DFT results

(Sc, P)-codoped t-Hf₀.₅Zr₀.₅O₂ (P42/nmc) with dopants on 3.12% and 3.12% of cation sites, respectively (stress-free, Hf₁₅Zr₁₅ScPO₆₄ SQS supercell, one configuration) was studied in r2SCAN+rVV10, where its average length of bonds to Sc equals 2.173 Å and its average length of bonds to Zr equals 2.146 Å.